DFT results

ZrCl4 (P2/c, No. 13)
functional: vdW-DF3-opt2
calculated minimum direct band gap: 3.46 eV